near-interface O vacancy in HfO2/Si(001), 1.0 Å into the amorphous HfO2 from interface 2, the lower (001) face of Si against HfO2, at a site bonded to 1 Hf + 1 Si by HISS (remark: one site in one model; shallow levels aren't counted; a lower structure may be missing) → charge state of lowest formation energy with EF at the silicon valence band edge 2 e, stable charge state at the Si CBM 0.00 e
aqueous cleavage of the Si-O bond of Si(CH2SiH3)(OH)2-OSiH3 (a cluster model of a low-k film or a silane's monolayer) by F⁻, 1 M etchant, 3 more waters treated explicitly, associative channel by B3LYP-D4/C-PCM (remark: this method missed its lab check) → increase in Gibbs energy at 25 °C across the pair of points setting the barrier in ωB97M-V 80.4 kJ mol⁻¹
gaseous SiCl2(CO), name: carbonyldichlorosilicon by ωB97X-D3(BJ) → net Hirshfeld charge on the Si atom 0.22 e, net charge on each Cl atom from Hirshfeld population analysis -0.16 e, q_Hirshfeld(CO) 0.10 e
Ru(C6H6) adsorbed on Al-terminated RuAl(100) by rev-vdW-DF2 (remark: this method missed its lab check) → E_form (ref. Ru(s), CH4(g), H2(g)) 5.60 eV
low-density non-crystalline InGaZnO4 (mass density 5.53 g/cm³), In atom (bonded to 5 O at 2.01 to 2.27 Å), defect-free, melt-quenched sample 5 by HSE06 on r²SCAN geometries (remark: such values missed their lab check, which had only other elements; a learned potential made the glass) → ¹¹⁵In quadrupolar coupling constant C_Q -267 MHz
TaN(100) (cubic, clean, distorted), C atom (in C3H5O2; bonded to 3 H and C) of reacted EtCOOH (split into C3H5O2 (on Ta) and H (on Ta)), θ = 0.65 nm⁻² by r²SCAN on r²SCAN+rVV10 geometries (remark: the thin slab distorts; the surface is metastable, as it has a lower form; other products may be lower; the hole is probably overscreened in this small cell; a charge-transfer final state, so the main line may lie higher) → final-state Bader charge of C, including the core-hole charge -1.15 e, Bader electrons gained by the adsorbate upon core-hole creation (overestimates the charge transfer) 0.54
clean W(110) surface, reaction [C8H20NSi]* + HfCp(NMe2)3 → NMe2* + [C8H20NSi]Hf(C5H5)(NMe2)2* (HfCp(NMe2)3 = (cyclopentadienyl)tris(dimethylamido)hafnium) at a full inhibitor layer of butyl(dimethylamino)dimethylsilane (bound by SiMe2(nBu)(NMe2) → SiC8H20N* + ½ H2; 2.0 per nm²), less one molecule per cell,, 1.48 nm² supercell by r²SCAN+rVV10 → shorter of the two reacting Hf-N distances at the TS 3.36 Å, longer forming-or-breaking Hf-N distance at the TS 4.79 Å, reacting N–W bond distance at the saddle point 2.03 Å
Cu interstitial in a-Zr2Al2O7, charge 0 e, most stable site in each amorphous cell, cell-averaged by DFT (r2SCAN) (remark: a learned potential made the glass; charge or spin leaves the guest in some cells) → Cu Bader charge 0.52 e, total magnetisation 1 μ_B
amorphous phase of In-Ga-Zn-O with 1:3:6 cation stoichiometry, O atom (bonded to 1 Ga and 3 Zn; 3.28 Å from the defect) at an O vacancy (charge +2; the missing O was bonded to 1 Ga and 3 Zn; nearest metals Ga at 2.1 Å, Zn at 2.4 Å, Zn at 2.4 Å, Zn at 2.6 Å and Zn at 2.9 Å) by LAK on r²SCAN geometries (remark: such values missed their lab check; a learned potential made the glass; includes a lasting rearrangement of the glass) → oxygen-17 quadrupolar coupling C_Q -3.96 MHz
amorphous phase of In-Ga-Zn-O with 5:1:6 cation stoichiometry, H atom (neighbours Zn at 1.77 Å (which has 3 O), Zn at 1.78 Å (5 O), Zn at 1.80 Å (5 O); nearest O at 2.40 and 2.46 Å) at interstitial H (charge 0; as H on metal; nearest metals Zn at 1.8 Å, Zn at 1.8 Å, Zn at 1.8 Å, In at 2.9 Å and Zn at 3.3 Å) by HSE06 on r²SCAN geometries (remark: a learned potential made the glass; the structure isn't a minimum in HSE06; this form is never the stable one in HSE06) → ¹H a_iso 564 MHz, ¹H hyperfine coupling tensor principal component (smallest in magnitude) 563 MHz, A_mid(¹H) (hyperfine principal value of intermediate magnitude) 564 MHz, principal hyperfine parameter Aii of ¹H (largest in magnitude) 566 MHz
wurtzite gallium nitride (#186), O_i by DFT (r2SCAN) → Q_Bader(O), q = +1 -0.86 e, Q_Bader(O), q = 0 -0.95 e, Q_Bader(O), q = -2 -1.40 e
polar orthorhombic (Pca21) Hf0.5Zr0.5O2 with Y on 6.25% of the cation sites and compensating vacancies on 1.56% of the O sites, clamped to the polar phase's (001) plane at 0% biaxial strain, in its own lowest orientation, one quasi-random Hf15Zr15Y2O63 cell by DFT-LDA (remark: not checked against measurements) → energy referenced to the polar Pca21 film 0.0 meV per formula unit
bare TiN(100), reaction [C2H3O2]* + MoO2Cl2 → Cl* + [C2H3O2]MoO2Cl* at a full inhibitor layer of acetic acid (bound by AcOH → C2H3O2* + ½ H2; 5.6 per nm²), 1.78 nm² cell, gas at 10 Pa by transition-state theory on optB88-vdW//r²SCAN+rVV10 (remark: not checked against measurements; from a constrained structure, not a true saddle; in the adsorbed product the ligand only bridges to the surface; the adsorbed precursor is ionized, so this holds only at about one per cell; the product can fall back, so it assumes a further step that takes 1 s; with estimated vibrations) → log10 of the net rate per site in s⁻¹ at 250 °C, for this reaction in the absence of competing ones -15.1, log10 of the net rate per site in s⁻¹ at 400 °C, for this reaction in the absence of competing ones -15.1, log10 of the net rate per site in s⁻¹ at 550 °C, for this reaction in the absence of competing ones -15.1
amorphous phase of In-Ga-Zn-O with 2:1:1 cation stoichiometry, O atom (bonded to 2 In and 1 Zn at 1.89 to 2.12 Å), defect-free, melt-quenched sample 7 by LAK on r²SCAN geometries (remark: such values missed their lab check; a learned potential made the glass) → oxygen-17 quadrupolar coupling C_Q 3.81 MHz
bare Rh(111), C atom (in C4H10AlO; bonded to 3 H and C; one of 2 alike) of reacted AlMe2(OiPr) (split into C4H10AlO (on Rh) and CH3 (on Rh)), coverage 1.01 per nm² by PBEsol ΔSCF on r²SCAN+rVV10 geometries (remark: its lab check passed, but had no case like this; other products may be lower) → binding energy of the C 1s photoemission line (zero at the Fermi level, calibrated using one measured line) 284.21 eV
gas-phase dissociative electron attachment e⁻ + GeMe(NH2)2 → Ge(NH2)2 + CH3⁻ by ωB97M-V//ωB97X-D3(BJ) (remark: not checked against measurements) → thermochemical onset at 0 K 0.92 eV
amorphous phase of In-Ga-Zn-O with 2:1:2 cation stoichiometry, O atom (bonded to 1 In, 1 Ga and 2 Zn; 2.79 Å from the defect) at interstitial H (charge -1; as H on metal; nearest metals Zn at 1.5 Å, Zn at 1.9 Å, Zn at 2.3 Å, In at 2.7 Å and Zn at 3.3 Å) by DFT (r2SCAN) (remark: not checked against measurements; a learned potential made the glass; usually not the lowest form at this charge; includes a lasting rearrangement of the glass; without the cell's charged background, about 0.2 eV higher per unit of positive charge; with the core hole its sign may differ) → initial-state O 1s core-level binding energy shift relative to the O average in the defect-free film 0.18 eV, initial-state ΔBE(O 1s) vs. the same atom without the defect -0.18 eV
MeCpH adsorbed on Si-terminated PtSi(011) (axes b < a < c), MeCpH: 1-methylcyclopentadiene by rev-vdW-DF2 → shortest C–Si bond length between adsorbate and surface 1.94 Å, d_max(C-C) within the adsorbate 1.56 Å
bare Si(001)-2×1, band of the As-H stretch of AsH2 bonded to Si (the higher in wavenumber of 2 such; one mode per cell) at the reacting site after the step AsH3(g) → AsH2* + H* (at the two atoms of one dimer (bare Si and bare Ge)), cell area 2.4 nm² by rev-vdW-DF2 (remark: not checked against measurements; the product may have lower forms) → IIR per cell (E ⊥ surface) 3.4 km/mol
NH adsorption complex on OH-covered amorphous SiO2, with 4.1 OH groups/nm², coverage 0.69 per nm², reacted: NH2 (with H from the surface, on O) by HSE06-D3//r²SCAN+rVV10 (remark: the same calculation in r2SCAN+rVV10 missed its lab check; one small patch, and a learned potential made the glass; the surface is metastable, as it has a lower form; other products may be lower) → energy of reactive adsorption from the gas phase, negative for exothermic adsorption -2.00 eV
MoO2I2 adsorbed on the Si-terminated Mo5Si3(110) surface by r²SCAN+rVV10//rev-vdW-DF2 (remark: the same calculation in rev-vdW-DF2 missed its lab check) → adsorbate binding energy (negative = attractive) -3.74 eV, E_form using solid Mo and HI, H2O and H2 gases as references -4.15 eV
the reaction SiH2Cl* → SiH2* + Cl* on Ru/Si-terminated CsCl-type RuSi(110) by RPBE//rev-vdW-DF2 (remark: not checked against measurements) → ΔEr (each adsorbed species calculated separately) 0.80 eV
free-standing (111) slab of nonpolar orthorhombic (Pbcn) ZrO2 with 2 cation layers, indexing cell: 5.0 × 5.6 × 5.2 Å, adsorbates: none by one-shot HSE06 on r²SCAN+rVV10 orbitals and geometries (remark: this method missed its lab check; the Pbcn crystal isn't quite a minimum; it may have no barrier to the lower form; only metastable; the k-mesh can miss a band edge) → IP (bulk VBM, average of both sides) 7.98 eV
(2×2) phase of fcc-site O on Ir(111) at 1/4 ML coverage, C atom (bonded to H and 2 C, and to Ir of the surface) of intact adsorbed MgCp2, θ = 0.98 nm⁻² by PBEsol ΔSCF on r²SCAN+rVV10 geometries (remark: not checked against measurements; partly dissociated, with a bond stretched by over 18%) → core-level C 1s binding-energy shift (relative to C bonded to H, 2 C and Mg in gaseous MgCp2, after adding the adsorbate-free surface's work function) -0.48 eV